| compound | space group | method | volume of the structure optimised with an ML potential alone [Å^3/atom] | E_form (relaxed and evaluated with an ML potential) [eV/atom] | energy above the hull after geometry optimization with a machine-learning force field alone [meV/atom] |
|---|---|---|---|---|---|
| tetragonal CaRh2P4 | I4/mmm | a learned potential, which relaxed it where DFT didn't | 17.77 | -0.689 | 188 |
| tetragonal TaRuZn | P4/mmm | a learned potential, which relaxed it where DFT didn't | 15.02 | -0.257 | 75 |
| rhombohedral Ba2Rh3Cd | R-3m | a learned potential, which relaxed it where DFT didn't | 21.19 | -0.222 | -15 |
| KBaTeCl2 | P4/nmm | a learned potential, which relaxed it where DFT didn't | 31.76 | -2.130 | 99 |
| Ba3Au2 | P4/mbm | a learned potential, which relaxed it where DFT didn't | 35.46 | -0.536 | 15 |
| Y3InP | P4/mmm | a learned potential, which relaxed it where DFT didn't | 26.62 | -0.908 | 113 |
| tetragonal AgLaS | P4/nmm | the learned potential PET-MAD, at its own relaxed structure and not DFT's | 24.59 | -1.437 | 175 |
| monoclinic Na2AuPS4 | C2 | a learned potential, which relaxed it where DFT didn't | 22.24 | -0.702 | 58 |